| compound | symmetry | system | method | remark | result |
|---|---|---|---|---|---|
| an O vacancy in amorphous In-Ga oxide (In:Ga = 3:1) | - | mean over sites | HISS | a learned potential made the glass; not checked against measurements; leaves out sites that trap nothing, so probably too deep for the whole film; some of its traps are shallow in r2SCAN, and may ionise in a larger cell | transition level below conduction band (+2/0) -0.16 eV |
| single H atom on the (111) facet of Al3Sc terminated by both Al and Sc, precovered with 10.3 H per square nanometre | - | lateral cell area: 2.03 nm² | rev-vdW-DF2 | - | net Bader charge on the adsorbate -0.74 e; work function change on adsorption 0.03 eV; highest harmonic wavenumber of the adsorbate 1311 cm-1 |
| Al7BN8 | Cm | interstitial Ni atom, ordered alloy | HSE06 | a lower state may be missing; this method missed its lab check on levels | zero phonon line (electron capture at charge +1) 2.72 eV; relaxation energy (electron capture at charge +1) 0.91 eV; mean phonon energy (electron capture at charge +1) 84 meV; lower bound on the Huang Rhys factor (electron capture at charge +1) 10.8; classical barrier to nonradiative capture (electron capture at charge +1) 0.91 eV; emission peak if radiative (electron capture at charge +1) 1.82 eV |
| a Ga vacancy near the interface of Si3N4 on the polar faces of Al0.25Ga0.75N | - | 3.9 Å into the Al0.25Ga0.75N from interface 2, the N face, (000-1), of Al0.25Ga0.75N against Si3N4, at a site bonded to 4 N | r2SCAN | one site in one model; a nearby site is lower; a lower state of another sort isn't counted; the defect moves or rebonds away from this site; the same calculation in HSE06 missed its lab check | effective correlation energy U (charge -1) 0.25 eV |